Calculated properties

Compound & Symmetry & Functional & Calculated absorption edge offset above E$_g$ [eV] & Optical absorption edge at 10 μm⁻¹ (direct transitions only) [eV] & α$_{dir}$(589 nm) [per μm] & Ideal solar conversion efficiency of a 0.5 micron thick PV cell without phonon-assisted absorption [%] \\
\hline
rhombohedral Ag$_6$Se$_2$ClF & R3, No. 146 & r2SCAN shifted to the HSE06 gap & 0.61 & 1.75 & 26 & 16.0 \\
orthorhombic Pu$_3$LiCs$_4$O$_{12}$ & Fmm2, No. 42 & r2SCAN shifted to the HSE06 gap & 0.02 & 2.51 & 0.00 & 15.0 \\
monoclinic YCeTl$_2$S$_4$ & P2/m, No. 10 & r2SCAN+rVV10 shifted to the HSE06 gap & 0.34 & 4.83 & 0.00 & 7.8 \\
orthorhombic PaAgKTe$_3$ & Cmcm, No. 63 & r2SCAN+rVV10 shifted to the HSE06 gap & 0.23 & 3.20 & 0.84 & 14.3 \\
orthorhombic K$_2$GeP$_2$ & Ibam, No. 72 & r2SCAN+rVV10 shifted to the HSE06 gap & 0.38 & 2.81 & 0.00 & 14.2 \\
Ca2AgBiS4 & Fmm2 & r2SCAN shifted to the HSE06 gap & 0.13 & 2.10 & 10 & 28.9 \\
orthorhombic C$_9$H$_6$O & P2$_1$2$_1$2$_1$, No. 19 & r2SCAN+rVV10 shifted to the HSE06 gap & 0.15 & 3.75 & 0.00 & 1.5 \\
tetragonal ferrous mercury thiocyanate & I$\bar{4}$, No. 82 & r2SCAN shifted to the HSE06 gap & 0.08 & 2.55 & 0.00 & 9.9 \\
trigonal CrTeCl & P3m1, No. 156 & r2SCAN+rVV10 shifted to the HSE06 gap & 1.23 & 2.32 & 0.028 & 6.5 \\
monoclinic BiPbTlS$_3$ & P2$_1$/m, No. 11 & r2SCAN shifted to the HSE06 gap + spin-orbit coupling & 0.18 & 1.51 & 29 & 14.7 \\
YMnInS3 & Pnma & r2SCAN+rVV10 shifted to the HSE06 gap & 0.44 & 2.75 & 0.00 & 9.3 \\
monoclinic TlKO & C2/m, No. 12 & r2SCAN shifted to the HSE06 gap & 0.69 & 3.16 & 0.00 & 7.8 \\